DFT results

In_2/θ-TaN(0001) with 1 ML NH occupying the next N sites (lowest heaped or upright form) was studied in PBEsol (remark: an idealized termination), where its shortest In-In distance in the cluster equals 2.99 Å, its nearest-neighbor distance to a surface N atom equals 2.25 Å, its cluster net charge from Bader analysis equals 0.82 e, its net spin magnetisation of the cluster by Hirshfeld partitioning equals 0.5 Bohr magnetons and its adhesion energy of the cluster to the support, without cluster relaxation energy (positive = attractive) equals 1.50 eV. In_6 on clean C54 TiSi₂(001) (lowest flat-lying form) was studied in r2SCAN+rVV10 (remark: the thin slab distorts; the surface is metastable, as it has a lower form), where its shortest In-In distance in the cluster equals 2.92 Å, its nearest-neighbor distance to a surface Si atom equals 2.69 Å, its cluster net charge from Bader analysis equals 0.08 e, its net spin magnetisation of the cluster by Hirshfeld partitioning equals 0.0 Bohr magnetons and its adhesion energy of the cluster to the support, without cluster relaxation energy (positive = attractive) equals 9.64 eV. Within r2SCAN+rVV10, In_5/1T-SnS₂ (monolayer) (lowest flat-lying form) is found to have a shortest In-In distance in the cluster of 3.55 Å, a nearest-neighbor distance to a surface S atom of 2.76 Å, a cluster net charge from Bader analysis of 3.02 e, a net spin magnetisation of the cluster by Hirshfeld partitioning of 0.0 Bohr magnetons and an adhesion energy of the cluster to the support, without cluster relaxation energy (positive = attractive) of 7.31 eV.